{"formula": "CaGa2S2Se2", "sg": "Cccm", "xc": "DFT (PBEsol)", "electron effective mass [m_e]": 0.43}